Computed values

According to transition-state theory on optB88-vdW//r2SCAN+rVV10 (no better than guessing on published processes), the initial uptake of (benzene)(1,3-cyclohexadiene)ruthenium with no inhibitor on Ru(0001) (bare) versus the hydroxylated monoclinic ZrO2(-111) surface (4.5 bridging OH groups per nm²) (precursor at 10 Pa) (remark: r2SCAN+rVV10 missed its lab check on sticking probabilities; first steps on ideal surfaces, not a film's selectivity; the limits are for a further step that takes 1 s or no time; this approach missed its lab check on selectivity; uptake on Ru(0001) may be too high; uptake on ZrO2 may be too low) has a lower limit of log10 of the uptake rate on Ru(0001) over that on ZrO2 (150 °C) of 7.9, a lower limit of log10 of the uptake rate on Ru(0001) over that on ZrO2 (250 °C) of 7.5, a lower limit of log10 of the uptake rate on Ru(0001) over that on ZrO2 (350 °C) of 7.3, a upper limit of log10 of the uptake rate on Ru(0001) over that on ZrO2 (150 °C) of 17.8, a upper limit of log10 of the uptake rate on Ru(0001) over that on ZrO2 (250 °C) of 15.4 and a upper limit of log10 of the uptake rate on Ru(0001) over that on ZrO2 (350 °C) of 13.7.